LDA predicts that GeSb2S4 [R3m] (-0.5% uniaxial strain along [0001]) (remark: doubtful: the gap is so narrow that the bands may be inverted) has an electron band mass of 0.15 m_e.
PBE gives Hf5PbBa4O15 [P4/mmm] an electron band mass of 1.00 m_e.
PBEsol gives MgCdGa2Al2O8 [Imm2] (-1% uniaxial strain along [100]) an electron band mass of 0.29 m_e.
rSCAN predicts that MoSeTe [P-6m2] has an electron band mass of 0.70 m_e.
r2SCAN predicts that WTiO5 [Pm] (+2% biaxial strain in the (001) plane, other dimensions held) (remark: doubtful) has an electron band mass of 0.84 m_e.
PBEsol gives MgSnGe2N4 [Cm] (+2.4% biaxial strain in the (001) plane, other dimensions held) (remark: doubtful: the k-points may have missed a band edge, or a crossing of bands) an electron band mass of 0.59 m_e.
GLLB-SC predicts that Sr2OCl2 [Cmmm] (at 3 GPa) has an electron band mass of 0.63 m_e.
PBEsol gives BiLiTeO6 [Imma] (+1.5% biaxial strain in the (001) plane) (remark: doubtful: the gap is so narrow that the bands may be inverted) an electron band mass of 0.40 m_e.
PBEsol predicts that beta-tridymite SiO2 [P63/mmc] (-2.4% uniaxial strain along [11-20]) has an electron band mass of 0.59 m_e. In the lab, SiO2 (amorphous) shows an electron mass of 0.5 m_e (film, tunnelling effective mass, thermally grown thin oxide, Fowler-Nordheim tunnelling).
r2SCAN+D3(BJ) gives AlGa3P3Sb [Pmm2] (remark: doubtful) an electron band mass of 0.33 m_e.
r2SCAN gives In2ClBr [Amm2] an electron band mass of 0.23 m_e.
WC predicts that ScAlN2 [P4/mmm] (+1.6% biaxial strain in the (110) plane, other dimensions held) has an electron band mass of 0.23 m_e.
PBE predicts that Hf2ZrSiO8 [I-4m2] has an electron band mass of 0.59 m_e.
PBE gives AlInO3 [I4/mcm] an electron band mass of 0.22 m_e.
rVV10 predicts that Al2YScN4 [P-42m] has an electron band mass of 0.42 m_e.
r2SCAN predicts that HZO (HfZrO4) [Pc] (at 8 GPa) (remark: doubtful) has an electron band mass of 1.57 m_e.
LAK gives Sc2InAlN4 [Cmmm] (-1% uniaxial strain along [100]) (remark: doubtful) an electron band mass of 0.37 m_e.
optB86b-vdW predicts that CsGeI3 [R3m] has an electron band mass of 0.24 m_e.
GLLB-SC gives Al3In2BN6 [Cm] an electron band mass of 0.27 m_e.
PBE+D3(BJ) gives Janus SnSSe [P3m1] (+2.4% uniaxial strain along [11-20]) an electron band mass of 0.32 m_e.
PBEsol gives HfZr3O8 [Pm] (-2.4% biaxial strain in the (001) plane) (remark: doubtful) an electron band mass of 3.19 m_e.
PBEsol gives NaNO2 [Imm2] (+1.6% uniaxial strain along [010]) an electron band mass of 2.91 m_e.
PBE gives HfTi2Sr3O9 [P4/mmm] (+1.5% biaxial strain in the (001) plane) an electron band mass of 0.68 m_e.
r2SCAN+rVV10 predicts that chromium(VI) oxide (CrO3) [Ama2] (-2.4% biaxial strain in the (001) plane) (remark: doubtful: the k-points may have missed a band edge, or a crossing of bands) has an electron band mass of 5.12 m_e.